First-principles data

| Compound | Symmetry | Theory | Strongest Raman line above 50 cm⁻¹ [cm⁻¹] | Scattering efficiency of the strongest Raman line above 50 cm⁻¹ [10⁻⁹ per cm and steradian] | Scattering efficiency of all the Raman lines above 50 cm⁻¹, longitudinal ones aside [10⁻⁹ per cm and steradian] | Share of the strongest Raman line in the spectrum's area [%] | Highest vibration at Γ, without the longitudinal shift [cm⁻¹] |
|---|---|---|---|---|---|---|---|
| MoWO6 | P-1 | r²SCAN+U+rVV10 | 825 | 4333.9 | 24177.6 | 18 | 1056 |